DFT results

| Formula | Symmetry | Case | Functional | Remark | Result |
|---|---|---|---|---|---|
| bare TiN(100) versus amorphous SiO2 with 4.1 OH per nm² | - | initial uptake of bis(ethylbenzene)molybdenum after the inhibitor (dimethylamino)trimethylsilane (100 Pa; a layer with a one-molecule gap in each cell wherever it stays), precursor at 10 Pa | transition-state theory on rev-vdW-DF2//r2SCAN+rVV10 (no better than guessing on published processes) | this method missed its lab check on sticking probabilities; first steps on ideal surfaces, not a film's selectivity; one patch of a glass that a learned potential made; the slab has a lower form; this approach missed its lab check on selectivity; uptake on SiO2 is rough; uptake on TiN(100) may be too high | log10 of the uptake rate on TiN(100) over that on SiO2 at 150 °C 20.7; log10 of the uptake rate on TiN(100) over that on SiO2 at 250 °C 16.7 |
| O2(ads) on HfN(100) with Hf/N termination | - | - | rev-vdW-DF2 | this method missed its lab check; the program warned about an electronic state | adsorption energy E_ads (negative = bound) -4.17 eV; energy of formation from H2O(g) and H2(g) 0.68 eV |
| HF_ads → F_ads + H_ads on Al3Ti(110), Al-terminated | - | - | harmonic transition-state theory on rev-vdW-DF2 | this method missed its lab check on barriers | log₁₀ of the forward rate constant k_f (s⁻¹) at 200 °C 10.7; log₁₀ of the forward rate constant k_f (s⁻¹) at 300 °C 10.7; log₁₀ of the forward rate constant k_f (s⁻¹) at 400 °C 10.8; log10 of the reverse rate constant in s⁻¹ at 300 °C, per site at unit coverages 0.2; log10 γ at 300 °C, γ = reaction probability per gas-surface collision -0.6 |
| dissociation of adsorbed H2 into 2 H adatoms on Ru(10-15) with C2H5 preadsorbed at 5.9 nm⁻² | - | 1.35 nm² cell | rev-vdW-DF2 | this method missed its lab check on clean surfaces' barriers; the layer rearranges into a lower form than its reference; the barrier may be too high, as the path starts above the reactants' lowest state; counts from the reactant's rearranged layer; the top may be too high, as its layer is in a higher form than the reactant's; the search may have missed a lower arrangement of the layer | reverse activation barrier from the separately adsorbed products 1.53 eV |
| Cl-terminated Si(001)-(2×1) except at the reaction site | - | reaction H2S(g) → SH* + H* (dissociative adsorption) at the two atoms of one dimer (bare Si and bare Si), 2.36 nm² cell | HSE06-D3(BJ)//r2SCAN+rVV10 with a ωB97M-V cluster correction | not checked against measurements | adsorption energy before reaction (negative if bound) -1.23 eV; product energy referenced to the separated reactants -2.85 eV |
| alpha-Al2O3 | R-3c, no. 167 | Mo dopant on an Al site, charge +3, no free-carrier scattering, 1e20 defects/cm³, averaged over directions | HSE06 (partly with r2SCAN force constants) + T-matrix and Boltzmann transport | the same calculation in r2SCAN missed its lab check on dopants that give free carriers; the defect's scattering is probably a little low; may not be converged in the phonon mesh | drop in κ_lat at T = 300 K 33 %; 1/κ_defective − 1/κ_pristine at 300 K 13 m K/kW |
| NRe3 | P-6m2, no. 187 | r2SCAN structure | r2SCAN + spin-orbit coupling | - | G/A (ballistic) across (0001) 0.968 ×10¹⁵ S/m²; G/A (ballistic) across (10-10) 0.728 ×10¹⁵ S/m²; G/A (ballistic) across (11-20) 0.738 ×10¹⁵ S/m²; G/A (ballistic) across (10-11) 0.807 ×10¹⁵ S/m² |
| AlCo | Pm-3m, no. 221 | unsupported 1.2-nm-thick nanosheet with (110) faces, made, 6 atomic layers, with 8.9 O atoms/nm² adsorbed in an ordered layer on the top face | RPBE on rescaled PBEsol geometries | - | electronic density of states D(E_F) per atom of the conducting material 0.585 states/(eV atom) |
| AlIr | Pm-3m, no. 221 | P bound to the Al vacancy | RPBE on rescaled r2SCAN geometries | not checked against measurements; the real crystal is probably full of vacancies, unlike this ideal one; the small cell strains the interstitial, raising its energy | log10 of the vacancy-to-host-atom ratio at which half of the phosphorus is trapped at 100 °C -54.8; log10 of the vacancy-to-host-atom ratio at which half of the phosphorus is trapped at 400 °C -30.6; log10 of the vacancy-to-host-atom ratio at which half of the phosphorus is trapped at 800 °C -19.4 |
| Bi2Pt3S2 | I2_13, no. 199 | r2SCAN structure | r2SCAN + spin-orbit coupling + Boltzmann transport with a constant relaxation time | the same calculation in r2SCAN missed its lab check on Hall coefficients for a constant mean free path | ordinary low-field Hall coefficient R_H at 295 K (negative for electrons) 9.65 ×10⁻¹⁰ m³/C |
| AsB | F-43m, no. 216 | perfect dislocation with an angle of 60° between Burgers vector and line direction, Burgers vector 1/2⟨110⟩, line along ⟨110⟩, glide plane (111), core structure: glide set, with a 5/7 ring and a single period, dipole array with cores 17 Å apart | dielectric-dependent r2SCAN hybrid on r2SCAN geometries | not checked against measurements; the cell has little or no gap, so it may not be converged; an electronic state is unsure | mean line energy of the As and B cores, including core and elastic contributions 1.823 eV/Å |
| reaction Ti(N(CH3)2)2(NH3)* → Ti(N(CH3)2)2(NH2)* + H* on N/Ti-terminated TiN(100) | - | - | rev-vdW-DF2 | this method puts whole depositions too far uphill | reaction energy at infinite separation of the adsorbed species -0.28 eV |